Simulation summary

## equilibrium in water between reactants [Au(NH3)(H2O)]⁺ + NH3 and products [Au(NH3)2]⁺ + H2O
ωB97M-V/C-PCM//B3LYP-D4 with no outer waters results
remark: the same calculation in ωB97M-V/SMD missed its lab check
log stability constant (log₁₀ K) at 25 °C: 12.9

## clean Ge(001)-(2×1) surface with Si as the topmost atomic layer, reaction Ge2H6(g) → GeH3* + GeH3* (dissociative adsorption; the two halves go to facing atoms of two dimer rows) at whichever two nearby dimer atoms give the lowest path (bare Si and bare Si), 2.56 nm² simulation cell
transition-state theory on rev-vdW-DF2//r²SCAN+rVV10 results
remark: r2SCAN+rVV10 missed its lab check on barriers; a state with two lone dangling bonds may have a lower, spin-polarized form
log10 r (r in s⁻¹ per free site), from the gas phase at 1 Torr and 300 °C: 1.3
log10 r (r in s⁻¹ per free site), from the gas phase at 1 Torr and 400 °C: 1.4
log10 r (r in s⁻¹ per free site), from the gas phase at 1 Torr and 500 °C: 1.5
log10 k_ads→TS (k in s⁻¹) at 300 °C: 7.5
log10 k_ads→TS (k in s⁻¹) at 400 °C: 8.3
log10 k_ads→TS (k in s⁻¹) at 500 °C: 8.8